Simulation summary

Task: estimate the PBEsol+D3(BJ) result for rhombohedral copper carbodiimide (space group R-3m).
Answer: density of electronic states g(E) within roughly 0.2 eV on either side of the Fermi level 0.501 states/eV per atom and mean Fermi velocity ⟨v_F⟩ 3.808 10⁵ m/s

Q: What does HISS give for tetragonal Pd5Ag2Te (space group I4mm)?
A: The density of electronic states g(E) within roughly 0.2 eV on either side of the Fermi level is 0.222 states/eV per atom.

Q: What does PBEsol+U give for trigonal MgDy2S3 (space group P-3m1)?
A: The density of electronic states g(E) within roughly 0.2 eV on either side of the Fermi level is 0.448 states/eV per atom, the electron spin polarization in an energy window around E_F is -39.20 % and the highest spin magnetic moment among all atomic sites is 4.918 Bohr magnetons.

Q: What does WC give for cubic HfSb (space group P2_13)?
A: The density of electronic states g(E) within roughly 0.2 eV on either side of the Fermi level is 0.368 states/eV per atom.

Q: What does MS1 give for hexagonal RuPt2CoGe2 (space group P-6m2)?
A: The density of electronic states g(E) within roughly 0.2 eV on either side of the Fermi level is 0.780 states/eV per atom.

Task: estimate the optB88-vdW result for A15 Nb3Pt (space group Pm-3n).
Answer: density of electronic states g(E) within roughly 0.2 eV on either side of the Fermi level 1.312 states/eV per atom

Task: estimate the HSE06 hybrid DFT result for La3S4 (space group Cmmm).
Answer: density of electronic states g(E) within roughly 0.2 eV on either side of the Fermi level 0.242 states/eV per atom

Task: estimate the DFT-LDA result for tetragonal YCuZnGe2 (space group I4mm).
Answer: density of electronic states g(E) within roughly 0.2 eV on either side of the Fermi level 0.292 states/eV per atom

Task: estimate the WC result for tetragonal Nb5Ru (space group P4/mmm) (under biaxial strain of +2% in the (001) plane).
Answer: density of electronic states g(E) within roughly 0.2 eV on either side of the Fermi level 0.795 states/eV per atom

Q: What does DFT (PBEsol) give for rhombohedral Y4O3 (space group R-3m) (at a pressure of 4 GPa)?
A: The density of electronic states g(E) within roughly 0.2 eV on either side of the Fermi level is 0.432 states/eV per atom.

Task: estimate the mBEEF result for tetragonal V4FeS4 (space group I4/m).
Answer: density of electronic states g(E) within roughly 0.2 eV on either side of the Fermi level 0.583 states/eV per atom, electron spin polarization in an energy window around E_F 2.82 % and highest spin magnetic moment among all atomic sites 2.334 Bohr magnetons

Task: estimate the LAK result for Y2Ga2Se (space group R-3m) (+3% biaxial strain in the (0001) plane).
Answer: density of electronic states g(E) within roughly 0.2 eV on either side of the Fermi level 0.229 states/eV per atom

Q: What does DFT (PBEsol) give for monoclinic Ba2Ag2Zn4GaPb (space group C2) (-2.4% [010] uniaxial strain, lateral dimensions fixed)?
A: The density of electronic states g(E) within roughly 0.2 eV on either side of the Fermi level is 0.452 states/eV per atom, the E_strained − E_unstrained is 3.256 meV/atom and the applied uniaxial stress (σ > 0 for tension) is -1.910 GPa.

Task: estimate the r2SCAN meta-GGA result for B20 manganese monosilicide (uniaxial [001] strain of +1%).
Answer: density of electronic states g(E) within roughly 0.2 eV on either side of the Fermi level 0.257 states/eV per atom, electron spin polarization in an energy window around E_F -46.09 % and highest spin magnetic moment among all atomic sites 2.276 Bohr magnetons
Experimentally, unstrained MnSi (B20, P213) has an ordered moment of 0.4 μB (for Mn, approximate, helical ordered state).

Q: What does r2SCAN+rVV10 give for tetragonal MnFe2Pt2Co5 (space group P4mm)?
A: The density of electronic states g(E) within roughly 0.2 eV on either side of the Fermi level is 0.579 states/eV per atom, the electron spin polarization in an energy window around E_F is -37.99 % and the highest spin magnetic moment among all atomic sites is 3.161 Bohr magnetons.

Task: estimate the LDA+U result for tetragonal TmMn2Sn2 (space group I4/mmm) (keeping the TmMn2Ge2 lattice).
Answer: density of electronic states g(E) within roughly 0.2 eV on either side of the Fermi level 1.007 states/eV per atom, electron spin polarization in an energy window around E_F -39.53 % and highest spin magnetic moment among all atomic sites 1.778 Bohr magnetons